Fr$_{2}$NiHF$_{3}$ (Fmm2, #42); PET-MAD-S 1.6 (machine-learned potential); highest Gamma-point phonon wavenumber of the calculated cell: 1930 cm⁻¹; ΔH$_{mix}$ relative to Fr$_{2}$NiH$_{4}$ (I4/mmm) and Fr$_{2}$NiF$_{4}$ (I4/mmm): -20.36 meV/atom
ordered CuI$_{0.75}$Cl$_{0.25}$ (P-43m, #215); PBEsol; highest Gamma-point phonon wavenumber of the calculated cell: 198.6 cm⁻¹; ΔH$_{mix}$ relative to CuI (F-43m) and CuCl (F-43m): 21.81 meV/atom
lithium magnesium nickel hydride Li$_{2}$MgNi$_{3}$H$_{9}$ (P-3m1, #164); SevenNet-0 (machine-learned potential); highest Gamma-point phonon wavenumber of the calculated cell: 1503 cm⁻¹; ΔH$_{mix}$ relative to LiNiH$_{3}$ (Pm-3m) and MgNiH$_{3}$ (Pm-3m): -21.22 meV/atom
willemite-type zinc germanate; PBEsol; highest Gamma-point phonon wavenumber of the calculated cell: 770.1 cm⁻¹
Ge$_{2}$BiSbSe$_{5}$ (Cm, #8); PET-MAD-S 1.6 (machine-learned potential); highest Gamma-point phonon wavenumber of the calculated cell: 194.6 cm⁻¹
AsPSe$_{3}$ (C2/m, #12); PET-OMat-S+D3(BJ) (machine-learned potential); highest Gamma-point phonon wavenumber of the calculated cell: 373.4 cm⁻¹
lanthanum zinc cadmium arsenide La$_{4}$ZnCdAs$_{8}$ (I-42m, #121); PET-MAD-S 1.6 (machine-learned potential); highest Gamma-point phonon wavenumber of the calculated cell: 204.8 cm⁻¹
Zr4Au4Al3Ga (P-43m); r2SCAN+D3(BJ)-ATM; highest Gamma-point phonon wavenumber of the calculated cell: 302.5 cm⁻¹; ΔH$_{mix}$ relative to ZrAuGa (F-43m) and ZrAuAl (F-43m): -0.280 meV/atom
Rb$_{2}$TeBr$_{2}$Cl$_{2}$I$_{2}$ (C2/m, #12); PET-MAD-S 1.6 (machine-learned potential); highest Gamma-point phonon wavenumber of the calculated cell: 250.0 cm⁻¹; ΔH$_{mix}$ relative to Rb$_{2}$TeBr$_{4}$I$_{2}$ (I4/m) and Rb$_{2}$TeCl$_{4}$I$_{2}$ (I4/m): -1.314 meV/atom
rubidium potassium copper hydride RbKCu$_{2}$H$_{4}$ (F-43m, #216); PBEsol (remark: doubtful: two programs disagree under PBEsol); highest Gamma-point phonon wavenumber of the calculated cell: 1804 cm⁻¹
Tl$_{2}$LiAgIBrCl$_{2}$ (Pmm2, #25); MACE-MPA-0 (machine-learned potential); highest Gamma-point phonon wavenumber of the calculated cell: 221.7 cm⁻¹
Cs$_{3}$TlCd$_{2}$Ti$_{2}$O$_{8}$ (P-4, #81); MACE-MPA-0 (machine-learned potential); highest Gamma-point phonon wavenumber of the calculated cell: 731.8 cm⁻¹